HfCCl (space group #12)
functional: r2SCAN+rVV10
density: 7.31 g/cm³
cohesive energy: 6.49 eV/atom
states at Fermi level: 0.244 per eV per atom